With ωB97M-V//r2SCAN+rVV10, we obtain for the reaction O-H* + VOCl3 → O-VCl3(OH)* (addition across a double bond) on silanol-terminated SiO₂(101) in the α-cristobalite structure, α_OH = 4.9 OH/nm² (single silanols only) (surface supercell of 1.63 nm²) (remark: not checked against measurements; a lower path may exist) an activation energy from the adsorbed state of 1.22 eV, a transition-state energy relative to the separated reactants of 0.74 eV, an activation energy for the back reaction of 0.56 eV and an overall activation energy, largest rise from any state to a later one of 1.22 eV.

With PBEsol, we obtain for the band of the rock of CH3 bonded to Al (the higher in wavenumber of 2 such; 2 modes per cell) at the reacting site before the step O-H* + O-AlMe2* → (O)2AlMe* + CH4 (earlier: AlMe3 monomer binds at O-H and loses Me as CH4) on amorphous InGaZnO4 with 6.9 OH per nm² (1.2 nm² cell) (remark: such values missed their lab check in r2SCAN+rVV10; one small patch, and a learned potential made the glass) an intensity-weighted mean harmonic frequency of 681 cm-1.

With r²SCAN, we obtain for the point defect N_O in bixbyite indium sesquioxide (charge +3, C1 symmetry, atom: the defect's N, with 1 O and 1 In as neighbours) an Einstein frequency along the stiffest axis (all other atoms fixed) of 993 cm-1, a single-atom vibrational frequency along the axis of intermediate stiffness with all other atoms frozen of 337 cm-1 and a ν̃_E (softest axis, all other atoms fixed) of 221 cm-1.

With r²SCAN, we obtain for the V_Ru–S complex in Al3 Ru2 (I4/mmm) (4 Ru and 5 Al around S, with one Al hop giving V_Al + Al_Ru) (remark: rough, from a coarse k-mesh) a relaxation volume ΔV_rel of 3.2 Å3.

Calculations on a Si atom (bonded to 2 H and 2 N, and to Si and 2 Ti of the surface) of intact adsorbed SiH2(NHtBu)2 on bare C54-TiSi2(001) (coverage 0.64 per nm²) with r2SCAN ΔSCF on r2SCAN+rVV10 geometries (remark: not checked against measurements; the thin slab distorts; the surface is metastable, as it has a lower form; at best metastable, as a reacted form is lower) yield a core-level Si 2p3/2 binding-energy shift (relative to Si bonded to 2 H and 2 N in gaseous SiH2(NHtBu)2, after adding the adsorbate-free surface's work function) of -1.21 eV, an initial-state part of the Si 2p3/2 shift (relative to Si bonded to 2 H and 2 N in gaseous SiH2(NHtBu)2, after adding the adsorbate-free surface's work function) of 1.63 eV and a final-state (screening) part of the Si 2p3/2 shift (relative to Si bonded to 2 H and 2 N in gaseous SiH2(NHtBu)2, after adding the adsorbate-free surface's work function) of -2.84 eV.

With RPBE//rev-vdW-DF2, we obtain for the dissociation of adsorbed CCO into adsorbed C2 and O on O-precovered Mo(321) (18.9 O atoms per nm²) (A = 1.11 nm²) (remark: the surface itself rearranges; the layer rearranges into a lower form than its reference; an adsorbed state may be short-lived; the layer has a lower arrangement that the search missed; the barrier may be too high, as the path starts above the reactants' lowest state; counts from the reactant's rearranged layer; the top may be too high, as its layer is in a higher form than the reactant's; may include a further rebuilding of the surface) an intrinsic activation energy of the surface step, from the adsorbed reactant of 4.20 eV.

Calculations on the removal of one surface atom as Al(g) on initially bare Al(100), after adsorbing 3.1 N per nm² (1.27 nm² cell) with RPBE//r2SCAN+rVV10 (remark: not checked against measurements; a rebuilt layer, which a real surface needn't reach; an upper bound) yield a removal energy at the easiest site found, with any ligands taken from the surface of 3.68 eV.

Calculations on the etch step (*Si)SiI3 + I(g) → *Si• + SiI4(g) (I• breaking the last Si-Si back bond; once the site has reacted with 2 HI) on H-terminated Si(111) with one H per top-layer Si atom (cell area 1.15 nm²) with HSE06-D3(BJ)//r2SCAN+rVV10 with a ωB97M-V cluster correction (remark: not checked against measurements; other bonds change too; the path was followed in a higher electronic state) yield a product desorption energy of 0.66 eV.